{"formula": "methylated amorphous SiO2 with 2.8 Si-CH3/nm² and 1.4 OH/nm² (model of SiOCH)", "case": "H2 adsorbed on a full inhibitor layer of butylphosphonic acid (bound by BuPO3H2 + OH* → PC4H10O3* + H2O; 0.7 per nm²), A = 1.45 nm² per cell", "xc": "transition-state theory on ωB97M-V//r²SCAN+rVV10", "remark": "r2SCAN+rVV10 missed its lab check on layers' densities and losses; one patch of a glass that a learned potential made; the slab may have a lower form", "decadic logarithm of the molecular desorption rate constant in s⁻¹ at 450 °C": 13.1}